* SnPt6Nb in P4/mmm: HSE average DOS within approximately ±0.2 eV of the Fermi level 0.454 states/eV per atom, VRH shear modulus G 80.29 GPa, Hill-averaged Young's modulus 216.7 GPa, C11 349.3 GPa, C12 191.4 GPa, C13 187.8 GPa
* Sc6N in P-31m, on the lattice of Sc6O: TASK average DOS within approximately ±0.2 eV of the Fermi level 1.421 states/eV per atom
* gamma-Cu3Sn in Fm-3m: r²SCAN+D3(BJ) average DOS within approximately ±0.2 eV of the Fermi level 0.203 states/eV per atom, average v_F 12.92 10⁵ m/s
* Zr4PtCu in I422: WC average DOS within approximately ±0.2 eV of the Fermi level 1.130 states/eV per atom
* In2Cu3 in P-3m1: r²SCAN average DOS within approximately ±0.2 eV of the Fermi level 0.233 states/eV per atom
* Co2PtNiN in P4/mmm, at 10 GPa: WC average DOS within approximately ±0.2 eV of the Fermi level 1.152 states/eV per atom, degree of spin polarisation around E_F -56.80 %, highest spin moment of any atom 1.442 μB
* PtCaSb2 in P4/nmm: HSE average DOS within approximately ±0.2 eV of the Fermi level 0.336 states/eV per atom
* TiNiCu2 in P21/m: DFT-LDA average DOS within approximately ±0.2 eV of the Fermi level 0.695 states/eV per atom
* MoTi2Zr in P4/mmm: WC average DOS within approximately ±0.2 eV of the Fermi level 1.603 states/eV per atom, average v_F 2.943 10⁵ m/s
* SbSe in Imm2: rev-vdW-DF2 average DOS within approximately ±0.2 eV of the Fermi level 0.087 states/eV per atom
* Mo2SnS3Se3 in P3m1: HSE12 average DOS within approximately ±0.2 eV of the Fermi level 0.061 states/eV per atom
* CuPt2Co3 in C2/m, -2.25% biaxial strain in the (001) plane, other dimensions held: GGA-PBEsol average DOS within approximately ±0.2 eV of the Fermi level 0.816 states/eV per atom, degree of spin polarisation around E_F -57.65 %, highest spin moment of any atom 1.752 μB, energy relative to the unstrained structure 23.45 meV atom⁻¹, mean in-plane stress (negative in compression) -14.16 GPa
* TlMg7 in P-6m2: LAK average DOS within approximately ±0.2 eV of the Fermi level 0.364 states/eV per atom
* Au5SbS4 in P-1: GGA-PBEsol average DOS within approximately ±0.2 eV of the Fermi level 0.103 states/eV per atom
* AlCu2Sr2 in R-3m: GGA-PBEsol average DOS within approximately ±0.2 eV of the Fermi level 0.674 states/eV per atom
* alpha-titanium, +4.5% shear strain between [0001] and [11-20]: SG4 (remark: doubtful: the average over energy may be far from the value at the Fermi level itself, and can even change the other way) average DOS within approximately ±0.2 eV of the Fermi level 1.133 states/eV per atom